| Formula | Space group | Method | Net magnetic moment [μB/atom] |
|---|---|---|---|
| Co4GaMn3 | #123 | r²SCAN | 1.61 |
| CoMnPd2Pt8 | #107 | HSE | 0.43 |